First-principles data

Q: What does PBEsol give for CaZn (Pm-3m) (remark: doubtful)?
A: The energy relative to the Cmcm structure is 18.22 meV/atom.

Task: estimate the SCAN result for CaNiSi2 (Cmmm) (remark: doubtful: it includes the strain energy of another functional's geometry).
Answer: energy relative to the Cmcm structure 38.55 meV/atom

Task: estimate the LDA (VWN) result for PtPu (No. 221) (remark: doubtful: it includes the strain energy of another functional's geometry).
Answer: energy relative to the Cmcm structure 43.40 meV/atom

Q: What does HSE06 give for NTe (No. 187) (remark: doubtful: it includes the strain energy of another functional's geometry)?
A: The energy relative to the Cmcm structure is 755.8 meV/atom.